First-principles data

HfMn2Zn3 (P4/mmm), lattice fixed to that of HfTi2Zn3 by DFT (PBEsol) -> elastic constant C13 67.07 GPa, elastic constant C33 99.25 GPa, elastic constant C44 78.50 GPa, largest spin moment on one atom 3.394 μB, Poisson's ratio (Hill average) 0.288